crystal & symmetry & system & theory & remark & result \\
\hline
InGa4NAs4 & R3m & - & DFT (r2SCAN) & - & lattice constant a 3.918 Å; lattice constant c 47.85 Å; density 5.541 g/cm³; mean distance to the nearest neighbour 2.316 Å \\
AgAu2CoIn & P3m1, trigonal & - & OFR2 & doubtful: it includes the strain energy of another functional's geometry & formation energy 0.1 eV/atom \\
CrPt6Cu & Fm-3m & at 4 GPa & DFT (r2SCAN) & - & density of states within about 0.2 eV of the Fermi level 1.125 states/eV per atom; spin polarisation near the Fermi level 10.77 %; largest spin moment on one atom 2.881 μB \\
KPtF3 & Pm-3m & - & rSCAN & - & volume 16 Å³/atom \\